Calculated properties

crystal	symmetry	system	theory	remark	result
VPd3	Pm-3m	+1.5% uniaxial strain along [111]	r²SCAN	not the ground state; doubtful	magnetic moment 0.35 μ_B/atom
MgCdPbZnSe4	I-4	-	HSE	-	E_f -0.83 eV/atom